Calculated properties

With DFT-PBE, we obtain for CuO8Rh4Zn (space group F-43m, no. 216) (-1.2% biaxial strain parallel to (111)) (remark: doubtful) a strain normal to the (111) plane of 1.314 %.
Calculations on CuZr (space group Pm-3m, no. 221) (+1.5% biaxial strain parallel to (111)) with DFT (LDA) (remark: doubtful) yield a strain normal to the (111) plane of -1.483 %.
With DFT-PBEsol, we obtain for GeFe2O4 (space group Fd-3m) (+0.75% biaxial strain in the (111) plane) (remark: doubtful) a strain normal to the (111) plane of -0.918 %.